DFT results

r²SCAN predicts that Cu₃SeF₂ (Immm, no. 71) has a formation enthalpy of -0.84 eV per atom.